DFT results

DFT-r2SCAN predicts that CsIn3O5 in Pnma has a K_0 of 88 GPa.

DFT-r2SCAN gives Al3Y2 in Fdd2, orthorhombic a K_0 of 74 GPa.

DFT-r2SCAN gives MgRb2Te2 in Ibam, orthorhombic a K_0 of 17 GPa.

r²SCAN+rVV10 gives SrMg4Sn2 in P42/mnm a K_0 of 43 GPa.

r²SCAN+rVV10 gives BaSbO2Cl in Cmcm, orthorhombic a K_0 of 53 GPa.

DFT-r2SCAN predicts that VMg2O3 in P-3m1, trigonal has a K_0 of 174 GPa.

r²SCAN+rVV10 predicts that Li3H2 in R-3m, rhombohedral has a K_0 of 27 GPa.

DFT-r2SCAN gives NiCoScSi3 in I4/mmm, tetragonal a K_0 of 157 GPa.

DFT-PBEsol predicts that In4SbS8 in Cm, monoclinic has a K_0 of 29 GPa.

r²SCAN+rVV10 gives BeHgS2 in I-42d, tetragonal a K_0 of 79 GPa.

DFT-r2SCAN gives NdNiGe2 in Cmcm a K_0 of 106 GPa.

r²SCAN+rVV10 gives CdNa2S2 in P3m1, trigonal a K_0 of 37 GPa.

r²SCAN+rVV10 predicts that Mo3Ti5 in C2/m, monoclinic has a K_0 of 161 GPa.

r²SCAN+rVV10 gives Ca4Al6O13 in I-43m a K_0 of 103 GPa.

r²SCAN+rVV10 predicts that Nb3SBr4Cl3 in P3m1, trigonal has a K_0 of 32 GPa.

DFT-r2SCAN predicts that ZrSc3N4 in Cmmm, orthorhombic has a K_0 of 226 GPa.

DFT-r2SCAN predicts that CuPt2Ti in I4/mmm, tetragonal has a K_0 of 227 GPa.

DFT-r2SCAN predicts that ordered Hf0.2Zr0.8C in R-3m, rhombohedral has a K_0 of 233 GPa.

DFT-r2SCAN gives K3Nb(O2)4 (potassium tetraperoxoniobate) in I-42m, tetragonal a K_0 of 38 GPa.

r²SCAN+rVV10 predicts that LaAsO4 in I41/a has a K_0 of 143 GPa.

DFT-r2SCAN predicts that Hf2Ge in I4/mcm, tetragonal has a K_0 of 141 GPa.

DFT-r2SCAN predicts that Zr5N2 in C2/c, monoclinic has a K_0 of 153 GPa.

DFT-r2SCAN gives Ga4Pr in Imma, orthorhombic a K_0 of 71 GPa.

DFT-r2SCAN predicts that CuPd7 in Fm-3m, cubic has a K_0 of 180 GPa.